First-principles data

| formula | case | method | remark | NQCC C_Q for ¹⁷O [MHz] |
|---|---|---|---|---|
| amorphous Ga-Zn-O with Ga:Zn = 1:2 | O atom (bonded to 2 Ga and 1 Zn at 1.81 to 2.08 Å), quenched, defect-free, sample ID 7 | r2SCAN with semicore states | such values missed their lab check; a learned potential made the glass; the sign means little, as η is near 1 | -4.83 |
| a-In–Ga–Zn–O with cation ratio In:Ga:Zn = 2:1:2 | O atom (bonded to 3 In and 1 Ga; 2.98 Å from the defect) at an O vacancy holding one H (charge -1; as H on metal; the missing O was bonded to 3 In and 1 Zn; nearest metals In at 1.8 Å, In at 2.2 Å, Zn at 2.2 Å, In at 2.3 Å and Zn at 3.7 Å) | HSE06 on r2SCAN geometries | such values missed their lab check; a learned potential made the glass; it may ionize in a larger cell; metals trap two of the electrons, and in HSE06 such forms are almost never as stable as charge +1 | -4.36 |